Computed values

* TaVRe (Imma): PET-OMAD-S (machine-learned potential) shear modulus (Hill average) 76.13 GPa, Young's modulus (Hill average) 206.4 GPa, Poisson's ratio (Hill average) 0.356, longitudinal speed of sound in a polycrystal 4.747 km/s, transverse speed of sound in a polycrystal 2.246 km/s, elastic Debye temperature 302.9 K
* L12 Pd3Pt: MACE-MPA-0 (machine-learned potential) shear modulus (Hill average) 55.96 GPa, Young's modulus (Hill average) 151.7 GPa, elastic constant C11 214.6 GPa, elastic constant C12 155.0 GPa, elastic constant C44 85.17 GPa, Poisson's ratio (Hill average) 0.355
* K3NaO8Se2 (P-3m1, no. 164), with the lattice vectors of K3NaS2O8: GGA-PBEsol shear modulus (Hill average) 24.92 GPa, Young's modulus (Hill average) 63.82 GPa, elastic constant C11 82.58 GPa, elastic constant C12 32.42 GPa, elastic constant C13 23.63 GPa
* zinc-blende GaP: RPBE+D3 shear modulus (Hill average) 49.17 GPa, Young's modulus (Hill average) 122.8 GPa, elastic constant C11 126.1 GPa, elastic constant C12 59.27 GPa, elastic constant C44 63.70 GPa [experiment: shear modulus 56.5 GPa, Young's modulus 140 GPa, C11 141.2 GPa (single crystal, 300 K), C12 62.53 GPa (zincblende, single crystal, 300 K, n-type, 1-8e16 cm-3), C44 70.33 GPa (single crystal, 300 K)]